reaction O3* → O2* + O* on Rh(211) precovered with 1.7 hfac per nm², 1.78 nm² cell, hfac: hexafluoroacetylacetonate / r2SCAN+rVV10//rev-vdW-DF2 (remark: not checked against measurements; it may split as it lands; the layer has a lower arrangement that the search missed; the search may have missed a lower arrangement of the layer; the slab's lower magnetic state isn't used) / reaction energy (each species adsorbed separately): -2.80 eV
α-cristobalite SiO2(101) with 4.9 single silanols per nm², reaction O-H* + Co(MeCp)2 → O-Co(MeCp)* + MeCpH (first ligand exchange), 1.63 nm² cell / RPBE//r2SCAN+rVV10 (remark: not checked against measurements; its electronic state is in doubt) / reaction energy (from the separated reactants to the separated products): 1.13 eV / reaction energy (from the separated reactants to the separated products, at the best site found): 1.09 eV / desorption energy of the gaseous product: -0.35 eV
the reaction H2O* → OH* + H* on Ru(10-15) precovered with 1.8 PhEt per nm², 1.69 nm² cell, PhEt: ethylbenzene / RPBE//rev-vdW-DF2 (remark: not checked against measurements) / reaction energy (each species adsorbed separately): -0.70 eV
dissociation of adsorbed H2 into 2 H adatoms on Mo(110) with NH preadsorbed at 12.5 nm⁻², slab area 1.12 × 10⁻¹⁴ cm² per cell / rev-vdW-DF2 (remark: not checked against measurements) / reaction energy (each species adsorbed separately): -0.69 eV
the reaction CCH2CH2CCCHCHC* → CCH2CH2C* + CCHCHC* on Ir(111) precovered with 3.9 N per nm², 1.03 nm² cell / r2SCAN+rVV10//rev-vdW-DF2 (remark: not checked against measurements) / reaction energy (each species adsorbed separately): -0.03 eV